Calculated properties

Within PBEsol, Pt2 Rh2 Ti3 (space group C2/m) is found to have a wavenumber of the lowest-lying optical phonon at the Brillouin zone centre (negative if imaginary) of 97.23 1/cm.
Ba2MgAu (space group P4/mmm) was studied in PET-OMat-S (machine-learned potential), where its wavenumber of the lowest-lying optical phonon at the Brillouin zone centre (negative if imaginary) equals 49.04 1/cm.
Al3 V5 (space group I4/mmm) was studied in PBEsol, where its wavenumber of the lowest-lying optical phonon at the Brillouin zone centre (negative if imaginary) equals 153.0 1/cm.
Ag1 Ba5 (space group P4/mmm) was studied in PBEsol, where its wavenumber of the lowest-lying optical phonon at the Brillouin zone centre (negative if imaginary) equals 24.33 1/cm.
Within PBEsol, Ta6Al7 (space group R-3m) is found to have a wavenumber of the lowest-lying optical phonon at the Brillouin zone centre (negative if imaginary) of 80.03 1/cm.
Fe1 Ga3 Sc3 Sn2 (space group P-62m) was studied in PBEsol, where its wavenumber of the lowest-lying optical phonon at the Brillouin zone centre (negative if imaginary) equals 102.6 1/cm.
Au1 Pt1 Rh1 Ti1 (space group I-4m2) was studied in PBEsol, where its wavenumber of the lowest-lying optical phonon at the Brillouin zone centre (negative if imaginary) equals 115.1 1/cm.
Within PBEsol, Au7Zn2Ga2 (space group Imm2) is found to have a wavenumber of the lowest-lying optical phonon at the Brillouin zone centre (negative if imaginary) of 21.83 1/cm.
Within PBEsol, Ca2LaCu (space group P4mm) is found to have a wavenumber of the lowest-lying optical phonon at the Brillouin zone centre (negative if imaginary) of 77.00 1/cm.
Within EAM (force field), PdNiCu2 (space group R-3m) is found to have a wavenumber of the lowest-lying optical phonon at the Brillouin zone centre (negative if imaginary) of 61.04 1/cm.
Within PBEsol, Au2 Sn2 Sr1 (space group P21/m) is found to have a wavenumber of the lowest-lying optical phonon at the Brillouin zone centre (negative if imaginary) of 31.63 1/cm.
Within PET-OMat-S (machine-learned potential), Ir1 Te5 (space group C2/m) is found to have a wavenumber of the lowest-lying optical phonon at the Brillouin zone centre (negative if imaginary) of 53.18 1/cm.